## clean GaSb(110)
HSE06 ΔSCF on r2SCAN+rVV10 geometries results
remark: the substrate's Sb line converged slowly; its calibration, in a metal, may not carry over
BE(Sb 3d5/2) relative to E_vac for interior atoms ~5 Å beneath the surface (single-line experimental calibration): 532.44 eV